First-principles data

amorphous InGaZnO4 (cooled at 3 K/ps), Ga atom (bonded to 5 O; 3.11 Å from the defect) at interstitial H (charge -1; as H on metal; nearest metals Zn at 1.7 Å, In at 2.0 Å, Ga at 2.4 Å, Zn at 3.0 Å and Ga at 3.1 Å); HSE06 on r2SCAN geometries (remark: such values missed their lab check; a learned potential made the glass; usually not the lowest form at this charge); quadrupole coupling C_Q of ⁷¹Ga 13.8 MHz